Computed values

formula	case	functional	result
the product complex of the gas-phase silylation Ta(N(CH3)2)5 + SiH2Cl2 → Ta(N(CH3)2)4(SiHCl2) + HN(CH3)2	singlet	ωB97X-D3(BJ)	Ta-N bond length (bond that breaks during the reaction) 2.45 Å; Mayer bond order of the Ta–N bond broken in the reaction 0.31; H-Si bond length (bond that breaks during the reaction) 2.73 Å; Mayer bond order of the H–Si bond broken in the reaction 0.00; Ta–Si distance (bond formed in the reaction) 2.77 Å; Mayer bond index of the Ta-Si bond that the reaction creates 0.80
the gas-phase protolysis Ta(NH2)2Cl3 + NH3 → Ta(NH2)3Cl2 + HCl	-	ωB97X-D3(BJ)	length of the new tantalum–nitrogen bond in the first reaction product 1.99 Å; MBO of the newly formed Ta–N bond in product 1 1.22; Ta Hirshfeld charge (first product) 0.71 e; newly formed H–Cl bond distance in product 2 1.28 Å; H-Cl Mayer BO (bond formed, product 2) 0.99
protolytic elimination of HBr from Ta(NH2)Br4 + NH3 to form Ta(NH2)2Br3 in the gas phase	-	ωB97X-D3(BJ)	length of the new tantalum–nitrogen bond in the first reaction product 1.97 Å; MBO of the newly formed Ta–N bond in product 1 1.25; Ta Hirshfeld charge (first product) 0.61 e; newly formed H–Br bond distance in product 2 1.42 Å; H-Br Mayer BO (bond formed, product 2) 0.99
reactant complex of the gas-phase protolysis Ta(N(CH3)2)5 + H2O2 → Ta(N(CH3)2)4(OOH) + HN(CH3)2	singlet state	ωB97X-D3(BJ)	Ta-N bond length (bond that breaks during the reaction) 2.13 Å; Mayer bond order of the Ta–N bond broken in the reaction 0.81; H-O bond length (bond that breaks during the reaction) 1.01 Å; Mayer bond order of the H–O bond broken in the reaction 0.85; Ta–O distance (bond formed in the reaction) 2.47 Å; Mayer bond index of the Ta-O bond that the reaction creates 0.38